Computed values

At the r2SCAN+rVV10 level, the (10-10) surface of TiMoC2 (R-3m) (5.3 Å film) shows a work function of 4.24 eV. According to BEEF-vdW, a (110) slab of PdCuZnAl (about 11 Å thick, with Ga for the outermost Al) has a work function of 4.88 eV. At the GAM level, a CaAg$_{2}$Ga$_{2}$(100) slab (P4/nmm) (4.3 Å film) shows a work function of 3.78 eV. At the HSE06 level, the (100) surface of Y5PtS4 (I4/mmm) (5.9 Å film) shows a work function of 2.84 eV. At the optB88-vdW level, the (001) surface of Ca3Au4Ge2 (C2/m) (15.9 Å film) shows a work function of 3.92 eV. According to HSE06, a Mg$_{4}$Pt$_{2}$GaSi(11$\bar{2}$0) slab (P$\bar{6}$m2) (6.5 Å film) has a work function of 4.11 eV. According to HSE06, a (001) slab of La$_{3}$Y$_{2}$Au$_{3}$ (about 11 Å thick (on the ordered crystal's own axes)) has a work function of 2.94 eV. According to PBEsol, an YCuPb(10$\bar{1}$0) slab (P6$_{3}$mc) (15.8 Å film) has a work function of 4.44 eV. According to LDA, the (100) surface of LaRu2Si2N (I4/mmm) (10.2 Å film) has a work function of 4.49 eV. At the r2SCAN level, a SrMg$_{2}$Rh$_{2}$(100) slab (P4/mbm) (11.6 Å film) shows a work function of 3.82 eV. According to AM05, an Ag$_{3}$Te(10$\bar{1}$1) slab (P6$_{3}$/mmc) (10.6 Å film) has a work function of 4.47 eV. At the PBEsol level, a NbPt$_{2}$(100) slab (Immm) (4.2 Å film) shows a work function of 4.91 eV. According to PBEsol, a TiTa$_{2}$Ru$_{4}$Al(11$\bar{2}$0) slab (R$\bar{3}$m) (10.9 Å film) has a work function of 4.71 eV. According to r2SCAN+D4, a Li$_{4}$CuNBr$_{2}$(100) slab (Immm) (9.1 Å film) has a work function of 3.18 eV. According to optB88-vdW, an YAuSi(11$\bar{2}$0) slab (P6$_{3}$mc) (8.5 Å film) has a work function of 3.73 eV. At the r2SCAN level, an Y$_{4}$AsTe$_{3}$(100) slab (I4/mmm) (12.0 Å film) shows a work function of 3.02 eV.